Simulation summary

According to DFT (PBEsol), monoclinic LaInSe₃ (P2₁/m, No. 11) (remark: doubtful) has a static dielectric constant ε0 of 20.4.